Computed values

transition-state theory on optB88-vdW//r²SCAN+rVV10 (no better than guessing on published processes) gives the initial uptake of bis(ethylcyclopentadienyl)ruthenium after the inhibitor methoxytrimethylsilane (100 Pa; a full layer wherever it stays) on bare Ru(0001) versus methylated amorphous SiO2 (a model of SiOCH), with 2.8 Si-CH3 and 1.4 OH per nm² (precursor at 10 Pa) (remark: r2SCAN+rVV10 missed its lab check on sticking probabilities; first steps on ideal surfaces, not a film's selectivity; one patch of a glass that a learned potential made; the slab may have a lower form; this approach missed its lab check on selectivity; uptake on Ru(0001) is rough; uptake on SiOCH may be too high) a log10 uptake rate on Ru(0001) minus log10 uptake rate on SiOCH at 250 °C of 5.2 and a log10 uptake rate on Ru(0001) minus log10 uptake rate on SiOCH at 350 °C of 3.5.